Simulation summary

With HSE06 on r2SCAN+rVV10 geometries, we obtain for the 180° domain boundary on (10-10) in wurtzite MgSe (IDB* zigzag inversion domain boundary, +3% biaxial strain perpendicular to the c axis) (remark: not checked against measurements; small changes of the gap are unreliable) a calculated band-gap energy (of a single domain, on the supercell's k-mesh) of 3.24 eV, a calculated band-gap energy (with the walls, on the supercell's k-mesh) of 3.21 eV, a VBM energy measured from the VBM of a single domain of 0.03 eV and a conduction band minimum relative to that of a single domain of 0.00 eV.

With RPBE//rev-vdW-DF2, we obtain for adsorbed cyclo[C(CH3)(SiCl2)CHCHCHCH] on the Si-terminated PtSi(011) surface (axes b < a < c) (remark: the same calculation in rev-vdW-DF2 missed its lab check) a formation energy relative to CH4(g), SiH4(g), HCl(g) and H2(g) of 5.26 eV.

With LAK on r2SCAN geometries, we obtain for As-doped 4H-SiC (P6₃mc, 1.3×10²¹ cm⁻³, 2.78% of Si sites substituted) (periodically repeated neutral dopants, k site coordinated by 4 C, r2SCAN lattice constants of the pristine host, site symmetry 3m, no SOC) (remark: not checked against measurements; another form is close in energy, and other methods may prefer it) an rms electron–defect scattering matrix element of the dopant multiplied by supercell volume Ω, for q = 0.79 Å⁻¹ at 0.40 eV from the conduction band edge of 22 eV Å³.

With DFT-PBEsol, we obtain for polar o-ZrO2 with 9.38% of the cations replaced by Zn and 4.69% of the O sites left vacant as compensation (σ = 0, Zr29Zn3O61 SQS (one configuration), monodomain, direction 1 = longest axis, direction 3 = +P defined from the fluorite structure) (remark: not checked against measurements) a piezoelectric stress coefficient e33 of -0.93 C m⁻², a piezoelectric stress coefficient e31 of -0.77 C m⁻², a piezoelectric stress coefficient e32 of -1.29 C m⁻², a piezoelectric stress coefficient e15 of -0.15 C m⁻² and a piezoelectric stress coefficient e24 of 0.62 C m⁻².

Calculations on ZrCl4 adsorption on chlorinated monoclinic HfO2(-111) bearing 2.3 μ1-Cl and 6.9 μ2-Cl per nm² (molecular adsorption, coverage 0.76 nm⁻²) with rev-vdW-DF2//r2SCAN+rVV10 (remark: not checked against measurements) yield an Ead (negative values indicate attraction to the surface) of -0.47 eV.

With DFT-r2SCAN, we obtain for a B–H defect pair (B_Al–H_i) in AlN (charge -1, Cs symmetry, local vibrational mode: the 2nd highest of 5, a bend or wag of H across its bond to B) a harmonic wavenumber of 1678 1/cm and a wavenumber ν̃ in the harmonic approximation for ²H on the defect's H site of 1210 1/cm.

Calculations on Pt on Ir's site at the 1/2⟨110⟩ edge dislocation in Ir (Fm-3m) (Burgers vector 1/2⟨110⟩, line along ⟨112⟩, glide plane (111), one defect per 9.4 Å of line) with r2SCAN on PBEsol geometries (remark: this method missed its lab check in other metals) yield a defect–dislocation binding energy, positive for attraction of 0.39 eV.

Calculations on the band of the bend of OH bonded to Si (mixed with the motion of the slab's own bonds; 9 modes per cell) on OH–Si(111) with one OH on every atop site (slab model with a cell area of 1.2 nm²) with rev-vdW-DF2 (remark: not checked against measurements; an idealized termination) yield an infrared band strength per cell for out-of-plane polarisation of 290 km/mol.

With a collision-limit estimate on r2SCAN-D4//PBE0-D3(BJ), we obtain for the gas-phase reaction Ti(OMe)4(NH2Me) → Ti(OMe)4 + MeNH2 (remark: not checked against measurements; at the collision or kT/h limit) a log10 of the upper limit to the high-pressure-limit rate constant (s⁻¹) at 300 °C of 13.1.

Calculations on NH3 adsorbed on bare Ru(0001) slab (1.01 nm² periodic slab model) with r2SCAN+rVV10 yield a molecular E_ads, negative for exothermic adsorption of -1.30 eV.

Calculations on antipolar orthorhombic Pbca ZrO2 with a calcium cation fraction of 6.25% and a compensating oxygen-vacancy concentration of 3.12% of O sites (fully relaxed, single Zr30Ca2O62 SQS) with DFT-PBEsol (remark: not checked against measurements; the polar phase is strongly distorted) yield an energy above the polar orthorhombic phase (Pca2_1) of -11.3 meV per formula unit.

With B2GP-PLYP-D3(BJ)//ωB97X-D3(BJ), we obtain for the gas-phase dissociative electron attachment e⁻ + Mo(MeCp)(CO)2 → Mo(MeCp)(CO)⁻ + CO (remark: not checked against measurements; a ground state's spin is unsure; spin-contaminated; an electronic state is unsure) a thermochemical threshold at 0 K of 1.57 eV.

Calculations on the dissociation of adsorbed Ti(NH3)Br4 into adsorbed Ti(NH2)Br4 and H on the N/Ti-terminated TiN(100) surface with optB88-vdW//rev-vdW-DF2 (remark: the same calculation in rev-vdW-DF2 missed its lab check; a much lower path may exist) yield a transition-state energy relative to the adsorbed reactant of 1.70 eV.

Calculations on the reaction [C2H3O2]* + Ru(C6H6)(chd) → [C2H3O2]Ru(C6H6)* + chd (Ru(C6H6)(chd) = (benzene)(1,3-cyclohexadiene)ruthenium) at a full inhibitor layer of acetic acid (bound by AcOH + OH* → C2H3O2* + H2O; 0.7 per nm²) on methyl-functionalized amorphous SiO2 (model of SiOCH) with 2.8 Si-CH3/nm² and 1.4 OH/nm² (1.45 nm² periodic slab, gas held at 10 Pa) with transition-state theory on rev-vdW-DF2//r2SCAN+rVV10 (remark: not checked against measurements; from a constrained structure, not a true saddle; one patch of a glass that a learned potential made; the products lie above the transition state; the separated products may be too high; the slab may have a lower form; with estimated vibrations) yield a log10 of the net rate per site in s⁻¹ at 150 °C, ignoring competing reactions of -36.1, a log10 of the net rate per site in s⁻¹ at 250 °C, ignoring competing reactions of -28.8 and a log10 of the net rate per site in s⁻¹ at 350 °C, ignoring competing reactions of -24.0.

With rev-vdW-DF2, we obtain for the decomposition of surface-bound CH2NH to surface-bound CHNH and hydrogen adatom on Co(0001) (remark: not checked against measurements) a reaction energy with each species adsorbed separately of -0.31 eV.

Calculations on a P–vacancy defect pair (P_Si–V_N) in beta-Si3N4 (charge -1, spin 1/2, on the N site with 3 Si at a mean 1.74 Å, about C1 symmetry, nucleus: Si with 4 N at 1.73 to 1.74 Å, 5.03 Å from the atom with the most spin) with DD-PBE0 on HSE06 geometries (remark: this charge is never the stable one; the isotropic part lacks core polarization) yield an isotropic HFCC of ²⁹Si of -48.2 MHz and an axial component b of the ²⁹Si hyperfine tensor (A∥ = a + 2b) of -2.50 MHz.

Calculations on a C atom (bonded to H and 2 C; one of 3 alike) of intact adsorbed pyridine on bare alpha-Al2O3 (0001) (surface coverage 0.73 nm⁻²) with PBEsol ΔSCF on r2SCAN+rVV10 geometries (remark: not checked against measurements; less sure, as electrons probably drifted into a level that the hole pulls down) yield a core-level C 1s binding-energy shift (relative to C bonded to H and 2 C in gaseous pyridine, 1.39 and 1.39 Å from its heavy neighbours) of 0.55 eV.

Calculations on the reaction O-H* + MoO2Cl2 → O-MoO2Cl* + HCl at a full inhibitor layer of acetic acid (bound by AcOH + OH* → C2H3O2* + H2O; 3.4 per nm²), less one molecule per cell, on amorphous WO3 with 4.1 OH per nm² (a model of tungsten's native oxide) (1.46 nm² cell, gas at 10 Pa) with transition-state theory on optB88-vdW//r2SCAN+rVV10 (remark: not checked against measurements; one patch of a glass that a learned potential made; with estimated vibrations) yield an Arrhenius Ea of the reaction from the adsorbed state at 400 °C of 0.87 eV, a log10 of the forward rate constant from the adsorbed state (s⁻¹) at 400 °C of 6.7, a log10 of the backward rate constant (s⁻¹) at 400 °C of 10.8 and a log10 of the reactive sticking probability at 400 °C of -4.8.

Calculations on the gas-phase reaction Rh(iPr-amd)(chd) + H2 → RhH(chd) + HiPr-amd (chd: 1,3-cyclohexadiene, iPr-amd: N,N'-diisopropylacetamidinato) with transition-state theory on PBE0-D3(BJ) (remark: not checked against measurements; the saddle lies below the separated products; oxidative addition wasn't searched) yield a log10(k_obs/s⁻¹) under pseudo-first-order conditions, 100 Pa co-reactant, 200 °C of -4.6, a log10(k_obs/s⁻¹) under pseudo-first-order conditions, 100 Pa co-reactant, 300 °C of -1.8 and a log10(k_obs/s⁻¹) under pseudo-first-order conditions, 100 Pa co-reactant, 400 °C of -0.3.

With r2SCAN + T-matrix and Boltzmann transport, we obtain for a vanadium-on-C substitution in 4H-SiC (No. 186) (4H polytype, V displaced from the quasi-cubic C site into a vacancy-interstitial-like configuration, q = +3, defect density 1e20 cm^-3, without phonon-carrier scattering) (remark: this method missed its lab check on dopants that give free carriers; the defect's scattering is probably a little low) a mode-averaged phonon-defect scattering rate at ν = 2 THz of 0.73 ns⁻¹, a mode-averaged phonon-defect scattering rate at ν = 3 THz of 5.9 ns⁻¹, a mode-averaged phonon-defect scattering rate at ν = 4 THz of 76 ns⁻¹, a mode-averaged phonon-defect scattering rate at ν = 6 THz of 150 ns⁻¹, a mode-averaged phonon-defect scattering rate at ν = 8 THz of 250 ns⁻¹ and a mode-averaged phonon-defect scattering rate at ν = 12 THz of 220 ns⁻¹.

With DFT-HSE06, we obtain for hexagonal close-packed Zn (r2SCAN-relaxed structure) a ρλ along the a axis at constant λ of 10.5 ×10⁻¹⁶ Ω m², a c-axis ρ₀λ figure of merit in the constant-mean-free-path approximation of 7.83 ×10⁻¹⁶ Ω m² and a resistivity times electron mean free path (same λ for all states, from the directional mean of the conductivity) of 9.45 ×10⁻¹⁶ Ω m².

Calculations on a Zn atom (bonded to 4 O; 2.90 Å from the defect) at interstitial H (charge +1; as a hydroxyl; nearest metals Ga at 2.6 Å, In at 2.6 Å, Zn at 2.6 Å, Zn at 2.9 Å and Ga at 3.2 Å) in amorphous InGaZnO4 with DFT-r2SCAN (remark: not checked against measurements; a learned potential made the glass; includes a lasting rearrangement of the glass; without the cell's charged background, about 0.2 eV higher per unit of positive charge; with the core hole its sign may differ) yield an initial-state ΔBE(Zn 1s) vs. the Zn mean in the defect-free film of -0.02 eV and a Zn 1s BE shift (initial state only, same atom, defective minus pristine) of -0.14 eV.

With ωB97X-V, we obtain for the transition state of the gas-phase protolysis Ni(acac)2 + HCl → Ni(acac)Cl + Hacac (triplet path; Hacac: acetylacetone (enol), acac: acetylacetonate) a r(H–O) for the bond being formed of 1.26 angstrom and a Mayer bond order of the developing hydrogen–oxygen bond of 0.35.

Calculations on interstitial-type H defect near the boundary of non-crystalline HfO2 on non-crystalline InGaZnO4 (depth of 1.0 Å in amorphous InGaZnO4 from interface 2, 1 O neighbor(s) in charge state +1, 1 Hf and 2 Zn neighbor(s) in charge state -1) with DFT-HSE06 (remark: one site in one model) yield a net spin moment of the cell at charge +1 of 0.00 μ_B, a length of the shortest bond formed by the H atom, with O, charge state +1 of 0.965 angstrom and an IAO charge of the H atom, charge state +1 of 0.33 e.

Calculations on A15 AlNb3 (r2SCAN-relaxed structure) with LAK (remark: the lattice has imaginary phonons at 295 K in one or more functionals) yield a ρ₀λ product (constant mean free path approximation) of 7.38 ×10⁻¹⁶ Ω m².

Calculations on interstitial Cu in zinc-blende SiGe (F-43m) (an ordered alloy, charge 0, spin 1/2, about Td symmetry, nucleus: Cu with 4 Si at 2.45 Å and 6 Ge at 2.80 to 2.81 Å, part of the defect and with the most spin) with r2SCAN on HSE06 geometries (remark: not checked against measurements; probably depends on the cell's size) yield a ⁶³Cu quadrupole coupling constant CQ of 0.00 MHz.

Calculations on the ligand transfer F* + Si(CH3)4 → CH3* + SiF(CH3)3, which hands CH3 to a top Ga atom (originally bonded to 3 F and 2 O) on fluorinated β-phase Ga2O3(010) with 11.6 F per square nanometre (in-plane supercell area: 1.37 nm2) with r2SCAN+rVV10 (remark: this method missed its lab check on barriers; a lower path may exist; the product has a lower form; the surface is metastable, as it has a lower form) yield a largest cumulative energy rise from any state to a later one on the reaction and desorption pathway of 1.55 eV.

With B2GP-PLYP-D3(BJ)//ωB97X-D3(BJ), we obtain for the fragmentation of gaseous C2F5Br into CF2Br and CF3⁻ upon electron capture (parent molecule: bromopentafluoroethane) (remark: not checked against measurements) a thermochemical threshold at 0 K of 2.14 eV.

Calculations on the reaction N-H* + PH2(tBu) → N-PH(tBu)* + H2 (PH2(tBu) = (tert-butyl)phosphine) on amorphous Si2N2O with 1.7 NH2, 3.4 OH and 3.4 NH per nm² (1.18 nm² cell) with r2SCAN+rVV10 (remark: one patch of a glass that a learned potential made; the slab has a lower form) yield an atoms-in-molecules (AIM) charge of the reacting N atom at the transition state of -1.60 e and an atoms-in-molecules (AIM) charge of the reacting P atom at the transition state of 1.37 e.

With r2SCAN+rVV10//rev-vdW-DF2, we obtain for the CCHCHC* ⟶ CHCHC* + C* dissociation on the Si-terminated (111) facet of TiSi2 (C54 phase) (remark: not checked against measurements; the surface itself rearranges) a reaction energy with each species adsorbed separately of -0.04 eV.

With PBEsol + Boltzmann transport with a constant mean free path, we obtain for In2Zr (No. 141) (r2SCAN-relaxed structure) (remark: the same calculation in r2SCAN missed its lab check; a component's sign depends on the scattering that is assumed) an ordinary RH (B ∥ a, B → 0, 295 K) of 1.38 ×10⁻¹⁰ m³/C, an ordinary Hall coefficient R0 in the low-field limit (T = 295 K, H ∥ c, negative for electrons) of 1.52 ×10⁻¹⁰ m³/C and an orientation-averaged normal Hall coefficient at 295 K (low field, negative for n-type conduction) of 1.43 ×10⁻¹⁰ m³/C.

Calculations on a free-standing [2-1-10] NW (diameter 0.81 nm) of Os (No. 194) (10 atoms per period) with DFT-r2SCAN yield a N_broken/N_bulk for bonds no longer than 3.21 Å in the ideal cut of 30 % and a proportion of under-coordinated atoms in the unrelaxed, as-cut geometry of 80 %.